Ca<sub>4</sub>PtAu, (101)-cut slab, approximately 12 Å thick, {111} in cubic notation, with magnesium replacing the outermost calcium by r²SCAN => work function 3.78 eV
La6Al7 in R-3m, (10-11) surface, 14.9 Å film by BLYP => work function 1.92 eV
ZrB<sub>2</sub> (zirconium diboride), (10-11)-cut slab, thickness ≈ 13 Å, Ti substituted for the outermost Zr by HSE06 => work function 4.71 eV
Mg2Au3Bi in P4/mmm, (101) surface, 6.3 Å film by r²SCAN => work function 3.70 eV
LaCu<sub>2</sub>, (110)-cut slab, thickness ≈ 13 Å, Ge substituted for the outermost Cu by vdW-DF-cx => work function 3.37 eV
Sc<sub>3</sub>AgIn<sub>2</sub>(110) slab in P4/mmm, 9.5 Å thin film by rMS-RPBEl => work function 3.66 eV
Ni<sub>2</sub>Zn<sub>2</sub>Ge(10-10) slab in P-3m1, 13.6 Å thin film by HSE06 => work function 4.35 eV
La3RhAu in Cmcm, (110) surface, 11.7 Å film by HSE06 => work function 2.81 eV
CaRhSb<sub>2</sub>(100) slab in P4/nmm, 10.8 Å thin film by PBEsol => work function 4.06 eV
TaFeGe(10-10) slab in P-62m, 16.1 Å thin film by r²SCAN (remark: doubtful) => work function 4.19 eV
Mg<sub>5</sub>TiIr<sub>6</sub>(001) slab in Immm, 19.5 Å thin film by r2SCAN+D3(BJ) => work function 4.18 eV
Pd<sub>2</sub>AgSb(110) slab in Fm-3m, 9.1 Å thin film by LDA => work function 4.93 eV